beta-silicon carbide, rhenium substitutional on silicon (ReSi) / hybrid DFT (HSE06) / emission bandwidth at 300 K for electron capture by a center of charge +2: 0.45 eV